First-principles data

Within HSE, an O vacancy holding one H (charge 0; as H on metal; the missing O was bonded to 3 In and 1 Zn; nearest metals Zn at 2.3 Å, In at 2.3 Å, In at 2.3 Å, In at 2.6 Å and In at 3.0 Å) in amorphous In-Ga-Zn oxide (In:Ga:Zn = 1:3:6) (remark: not checked against measurements; a learned potential made the glass; it may ionize in a larger cell) is found to have an energy of charge state q minus the mean energy of states q−1 and q+1 (q is never stable when positive) of 0.23 eV.

Interstitial H (charge 0; as H on metal; nearest metals Zn at 1.7 Å, In at 2.1 Å, In at 2.7 Å, In at 3.1 Å and Ga at 3.3 Å) in amorphous InGaZnO4 was studied in HSE (remark: not checked against measurements; a learned potential made the glass; the structure isn't a minimum in HSE06), where its negative-U indicator E(q) − [E(q+1) + E(q−1)]/2, positive if this form is never stable, counting only the hydride at -1 equals 2.41 eV.